DFT results

At the DFT (r2SCAN) level, Sn at the Ir(111)/TiN(111) coincidence interface with N-terminated TiN (most stable site, solute coverage 1 atom per 1.02 nm², 16:13 coincidence cell, 13.9° rotation, TiN strained 0.8% and 0.8%) (remark: an idealized interface, with no sites tried inside the TiN) shows a r_min(Sn–N) measured from the solute of 2.10 Å, a r_min(Sn–Ir) measured from the solute of 2.55 Å, a q_Bader of the Sn solute of 1.27 e and a site volume of the Sn solute from Voronoi tessellation of 18.1 Å^3.